| Crystal | System | Theory | Remark | Activation barrier from the separately adsorbed reactants [eV] |
|---|---|---|---|---|
| reaction Ni(dmap)* + H* → Ni* + Hdmap* on Ni/Si-terminated NiSi(010) (axes b < a < c) | Hdmap: 1-dimethylamino-2-propanol, dmap: 1-dimethylamino-2-propoxide | optB88-vdW//rev-vdW-DF2 | the same calculation in rev-vdW-DF2 missed its lab check; only an estimate, as no saddle converged | 1.81 |